DFT results

AsTe (space group #225), +0.5% [001] uniaxial strain
functional: PBEsol+SOC
N(E) within ~0.2 eV of E_F: 0.506 states/eV per atom
mean Fermi speed: 15.11 10⁵ m/s
E_strain: 0.254 meV/atom
stress along the uniaxial loading direction (positive for tension): 0.683 GPa

Fe2Pd3Ni3 (space group #47)
functional: LDA
N(E) within ~0.2 eV of E_F: 0.819 states/eV per atom
spin polarisation near the Fermi level: -61.84 %
highest spin magnetic moment among all atomic sites: 3.087 μ_B

Pd3Cu3Au2 (space group #65), (001) in-plane biaxial strain of +2%, no out-of-plane cell relaxation
functional: PBEsol
N(E) within ~0.2 eV of E_F: 0.470 states/eV per atom
E_strain: 12.36 meV/atom
average in-plane stress (tensile positive): 6.857 GPa

SrCaAu2Pb2 (space group #164)
functional: OFR2
N(E) within ~0.2 eV of E_F: 0.293 states/eV per atom

Au2In2Sb (space group #164), +2% biaxial strain parallel to (0001)
functional: HSE06
N(E) within ~0.2 eV of E_F: 0.337 states/eV per atom

TiPtAl2 (space group P4/mmm)
functional: LDA
N(E) within ~0.2 eV of E_F: 0.388 states/eV per atom
mean Fermi speed: 3.923 10⁵ m/s

RuCu (space group #221)
functional: PBEsol
N(E) within ~0.2 eV of E_F: 1.280 states/eV per atom
mean Fermi speed: 3.700 10⁵ m/s

Pb2Se3 (space group #167), +0.5% biaxial strain parallel to (0001)
functional: rev-vdW-DF2
N(E) within ~0.2 eV of E_F: 0.943 states/eV per atom
E_strain: 0.127 meV/atom
average in-plane stress (tensile positive): 0.203 GPa